DFT results

Q: What does PBE0 give for Al4AsSb3 [Cm]?
A: The computed electronic band gap is 2.12 eV.

Task: estimate the revPBE result for monoclinic Si4Ge3 [C2/m].
Answer: mean atomic volume 20.3 A^3/atom

Task: estimate the DFT (PBEsol) result for W3MoO12 [I4mm] (at 4 GPa) (remark: doubtful).
Answer: harmonic average of the effective mass of holes over crystal directions 1.630 m₀

Q: What does PET-MAD-S 1.6+D3(BJ) (machine-learned potential) give for trigonal ordered Ga0.625Al0.375S [P3m1]?
A: The mean atomic volume is 21.5 A^3/atom.

Task: estimate the MACE-MPA-0+D3(BJ) (machine-learned potential) result for monoclinic ordered Ga0.5Al0.5N [Cm] (+1% axial strain in the [010] direction).
Answer: elastic strain energy 0.985 meV/atom and σ (uniaxial, tension positive) 2.815 GPa

Q: What does DFT (PBEsol) give for tetragonal ordered NaCl0.8Br0.2 [I4/mmm] (with the lattice vectors of Ag5Cl4Br)?
A: The mean nearest-neighbour (NN) spacing is 2.701 Å and the avg. NN distance at the Na site (6 neighbors) is 2.749 Å.

Q: What does DFT (PBE) give for rhombohedral ordered Sc0.6In0.4N [R-3m]?
A: The computed lowest direct band-gap energy E_dir is 1.868 eV.

Task: estimate the MACE-MPA-0 (machine-learned potential) result for NiNbSi2 [Pmmm] (remark: doubtful: it relaxed to a cell whose proportions differ from the given one's by over 8%).
Answer: lowest optical phonon frequency at Γ (imaginary shown as negative) -108.0 cm-1